Computed values

Task: estimate the PBEsol on r²SCAN+rVV10 geometries result for Ce-doped anatase TiO2 (4 Ce replacing Ti per 8 f.u.) (single quasirandom supercell with P21 symmetry at zero stress, a ≤ b along the ideal anatase axes) (remark: not checked against measurements; the anatase cell is probably only metastable; the anatase cell is partly reconstructed).
Answer: average cerium Born charge along a 5.73 e, bb component of the Born effective charge tensor averaged over Ce sites 5.73 e, average Born effective charge of Ce along the c axis 6.10 e, average titanium Born charge along a 5.05 e, bb component of the Born effective charge tensor averaged over Ti sites 5.05 e and average Born effective charge of Ti along the c axis 5.05 e